{"formula": "In2Ga2SSe3", "sg": "Pm, no. 6", "xc": "HSE06+D3(BJ)", "theoretical widest gap in the density of states around EF [eV]": 1.504, "theoretical energy of the lowest unoccupied state relative to the highest occupied state [eV]": 1.504}
{"formula": "KNaLi2Ti2Cr2Se8", "sg": "C2/m, no. 12", "xc": "SevenNet-0 (machine-learned potential)", "shear sound speed (polycrystalline) [km s⁻¹]": 2.269, "ΘD (elastic) [K]": 273.6}
{"formula": "YRu4Sn6 (001)", "sg": "I-42m, no. 121", "case": "9.8 Å slab", "xc": "r2SCAN", "D(E) averaged from about 0.2 eV below to about 0.2 eV above EF [states/eV per atom]": 0.592}
{"formula": "Ti5ZnSb2 (101)", "sg": "I4/mcm, no. 140", "case": "9.2 Å slab", "xc": "r2SCAN", "D(E) averaged from about 0.2 eV below to about 0.2 eV above EF [states/eV per atom]": 1.036}
{"formula": "Rh5NiAl4", "sg": "P4/mmm", "case": "(110) surface, 6.3 Å film", "xc": "r2SCAN", "D(E) averaged from about 0.2 eV below to about 0.2 eV above EF [states/eV per atom]": 0.520, "spin polarization near EF [%]": -15.40, "largest single-site spin moment (m_max) [Bohr magnetons]": 1.146}
{"formula": "Sr4Cu4BiSb3", "sg": "Imm2, no. 44", "xc": "r2SCAN", "mean interatomic distance between antimony and its 3 nearest neighbouring atoms [Å]": 2.607}
{"formula": "Ni6InSb", "sg": "P-6m2, no. 187", "case": "neutral In_Ni defect (site 1 of 2), 24-site supercell", "xc": "r2SCAN", "average outward movement of the atoms coordinating the defect site [Å]": 0.070, "maximum change in position of a host atom [Å]": 0.184}
{"formula": "Ba2Mg6Sn3 (10-10)", "sg": "P-62m, no. 189", "case": "22.7 Å slab", "xc": "HISS", "remark": "doubtful: it includes the strain energy of another functional's geometry", "surface energy [J/m2]": 0.57}
{"formula": "Ti3MnPd4", "sg": "P4/mmm", "case": "(110) surface, 8.7 Å film", "xc": "PBEsol", "D(E) averaged from about 0.2 eV below to about 0.2 eV above EF [states/eV per atom]": 0.978}
{"formula": "Sc4PtNi2Au (11-20)", "sg": "R-3m, no. 166", "case": "11.4 Å slab", "xc": "HSE06", "theoretical VBM–CBM gap [eV]": 0.00}
{"formula": "MgRhSi2", "sg": "Cmcm, no. 63", "case": "neutral Rh_Si defect, 32-site supercell", "xc": "PBEsol", "D(E) averaged from about 0.4 eV below to about 0.4 eV above EF [states/eV per atom]": 0.324}
{"formula": "La2Cu2O5", "sg": "Pbam", "case": "Ca substituting for La, 1 in 8", "xc": "r2SCAN", "length of lattice vector a [Å]": 5.443, "lattice parameter b [Å]": 10.46, "cell length c [Å]": 3.869, "mean distance between the dopant and its 10 nearest neighbours [Å]": 2.688, "relative change in volume per atom [%]": -0.915}
{"formula": "Bi2MnNiO6", "sg": "P2_1/c, no. 14", "case": "Sn_Bi defect, 1 out of 8", "xc": "HSE06", "substitutional energy [eV]": -0.61}
{"formula": "LiMgCl2Br", "sg": "P21/m", "case": "(010) surface, 11.3 Å film", "xc": "WC", "theoretical VBM–CBM gap [eV]": 4.91}
{"formula": "CrMn5Fe2", "sg": "I4/mmm", "case": "neutral Fe-on-Mn antisite (next to 4 Fe and 8 Mn), 32-atom cell, from the pure elements", "xc": "r²SCAN+rVV10", "remark": "doubtful: it includes the strain energy of another functional's geometry", "formation energy [eV]": -0.29}
{"formula": "YHfSb (100)", "sg": "P4/nmm, no. 129", "case": "8.5 Å slab", "xc": "HSE12s", "D(E) averaged from about 0.2 eV below to about 0.2 eV above EF [states/eV per atom]": 0.895}